Q: What does PBEsol give for wz-Al0.67Sc0.33N with Si and compensating vacancies on 12.5% and 4.17% of the cation lattice sites, respectively (zero stress, single Al24Sc16Si6N48 SQS, monodomain state) (remark: not checked against measurements)?
A: The piezoelectric stress coefficient e33 is 2.30 C m⁻², the piezoelectric stress coefficient e31 is -0.51 C m⁻², the piezoelectric stress coefficient e15 is -0.28 C m⁻² and the e31,f is -1.84 C m⁻².

Q: What does HSE06 give for V_O + N near the interface of a-Al2O3 on a-InGaZnO4 (z = 2.5 Å into amorphous InGaZnO4, with z = 0 at interface 2) (remark: one site in one model; includes a wider rearrangement of the stack; an unsure charge correction; this method missed its lab check)?
A: The +3/+2 trap level above the valence band edge of amorphous InGaZnO4 is 1.50 eV.

Q: What does LAK on r²SCAN geometries give for an In atom (bonded to 6 O; 3.97 Å from the defect) at an O vacancy holding two H (charge 0; as two H on metals; the missing O was bonded to 3 In and 1 Zn; nearest metals Zn at 2.1 Å, In at 2.2 Å, In at 2.3 Å, In at 2.5 Å and Zn at 3.1 Å) in amorphous oxide with a metal composition of In:Ga:Zn = 4:2:3 (remark: such values missed their lab check, which had only other elements; a learned potential made the glass)?
A: The ¹¹⁵In quadrupolar coupling constant C_Q is -113 MHz.

Task: estimate the rev-vdW-DF2 result for the reaction CoCl2(g) + CH3OH(g) → Co(s) + HCHO(g) + 2 HCl(g) (remark: this method missed its lab check, putting depositions too far uphill).
Answer: ΔE_rxn (electronic) -0.33 eV, reaction free energy ΔG(T = 200 °C, pi = 1 bar for each gas) -1.02 eV, reaction free energy ΔG(T = 300 °C, pi = 1 bar for each gas) -1.12 eV and reaction free energy ΔG(T = 400 °C, pi = 1 bar for each gas) -1.21 eV

Task: estimate the scalar-relativistic r²SCAN result for an isolated neutral K–K atom pair (lowest state found, impact parameter b = 0, vs. Ecm) (remark: not checked against measurements).
Answer: r_min(E = 1 eV) 2.471 Å, r_min(E = 3 eV) 2.092 Å, r_min(E = 10 eV) 1.709 Å, r_min(E = 30 eV) 1.365 Å, r_min(E = 100 eV) 0.989 Å and r_min(E = 300 eV) 0.728 Å

Task: estimate the scalar-relativistic CCSD(T) result for an isolated system of one neutral silicon atom and one neutral copper atom (lowest state found, impact parameter b = 0, vs. Ecm) (remark: not checked against measurements).
Answer: r_min(E = 1 eV) 1.634 Å, r_min(E = 3 eV) 1.540 Å, r_min(E = 10 eV) 1.352 Å, r_min(E = 30 eV) 1.123 Å, r_min(E = 100 eV) 0.880 Å and r_min(E = 300 eV) 0.680 Å

Task: estimate the transition-state theory on optB88-vdW//r²SCAN+rVV10 result for the reaction MoO2Cl2 → MoO2Cl* + Cl* on hydroxylated monoclinic HfO2(-111), with 2.3 terminal OH and 2.3 bridging OH per nm² (1.31 nm² cell, gas at 10 Pa) (remark: r2SCAN+rVV10 missed its lab check on sticking probabilities; no saddle was found; other bonds change too; the product can fall back, so it assumes a further step that takes 1 s).
Answer: log10(net TOF / s⁻¹) at 150 °C, without competing reactions 0.2, log10(net TOF / s⁻¹) at 250 °C, without competing reactions 0.3, log10(net TOF / s⁻¹) at 350 °C, without competing reactions 0.5 and log10(net TOF / s⁻¹) at 450 °C, without competing reactions -0.2

Q: What does r²SCAN-D4//ωB97X-D3(BJ) give for the gas-phase dissociative electron attachment e⁻ + SbEtCl2 → SbEtCl⁻ + Cl (remark: not checked against measurements)?
A: The thermodynamic threshold energy at 0 K is 2.15 eV.